Formula, Symmetry, Method, Density of states within about 0.2 eV of the Fermi level [states/eV per atom]
Cu₄CoNiSn₂, #38, TPSS, 0.560